Simulation summary

Compound  Space group  System  Theory  Result
Mn4CdGaC2  P-6m2  on the lattice of Mn4ZnGaC2  PBEsol  average DOS within approximately ±0.2 eV of the Fermi level 0.579 states/eV per atom; spin polarisation of the electronic states near the Fermi level -22.70 %; maximum atom-resolved spin moment 1.946 Bohr magnetons
tetragonal yttrium disilicide  -  (110) in-plane biaxial strain of +1%  LDA  average DOS within approximately ±0.2 eV of the Fermi level 0.383 states/eV per atom; E_strain 2.134 meV per atom; average of the two in-plane principal stresses (tension taken as positive) 1.941 GPa
Ni3In  P63/mmc  -1.6% uniaxial strain along [0001]  HSE06  average DOS within approximately ±0.2 eV of the Fermi level 0.363 states/eV per atom; spin polarisation of the electronic states near the Fermi level -31.80 %; maximum atom-resolved spin moment 0.657 Bohr magnetons
tetragonal AgBr5ClCs2Ge  I4mm, tetragonal  -  OFR2  average DOS within approximately ±0.2 eV of the Fermi level 0.134 states/eV per atom